Simulation summary

crystal; space group; case; functional; result
pseudowollastonite-type SrSiO3; -; gap: HSE06; the Bethe-Salpeter equation (on r2SCAN's bands); "Eb^BSE (lowest singlet exciton) 0.892 eV; splitting between the lowest singlet and the lowest bright exciton 21 meV; offset above S1 of the lowest singlet exciton that is not optically dark 21 meV; total oscillator strength f_tot of the first bright exciton 0.26 per nm³; oscillator strength of the first bright exciton along its strongest polarization direction 0.8 per nm³"
rhombohedral CdAlSbTe; R3m; -; at 0 K, r2SCAN; "maximum rij^S 4.07 pm/V; maximum clamped EO figure of merit n³r/εr (εr in the field direction) 9.75 pm/V; clamped (n³r)_max 112.6 pm/V"